{"formula": "cubic BAs", "sg": "F-43m", "case": "nearest-neighbor V_B–C_As pair", "xc": "r2SCAN meta-GGA", "(0/-1) charge transition level above the VBM [eV]": 0.39, "(-1/-2) charge transition level above the VBM [eV]": 0.82, "(-2/-3) charge transition level above the VBM [eV]": 1.28}
{"formula": "VScO4", "sg": "Cmcm", "case": "Sc_V", "xc": "r2SCAN with HSE06 band edges", "(+4/+3) charge transition level above the VBM [eV]": 0.18, "(+4/+3) charge transition level below the CBM [eV]": 4.45}
{"formula": "BaSi4O9", "sg": "P321", "case": "Ba_i", "xc": "r2SCAN with HSE06 band edges", "remark": "further charges may be stable", "(+1/0) charge transition level above the VBM [eV]": 6.14, "(+1/0) charge transition level below the CBM [eV]": 0.31}
{"formula": "hexagonal La2O3", "sg": "P-3m1", "case": "nearest-neighbor H_i–Y_La pair", "xc": "HSE06 hybrid DFT", "(+1/-1) charge transition level above the VBM [eV]": 3.42, "(+1/-1) charge transition level below the CBM [eV]": 1.89}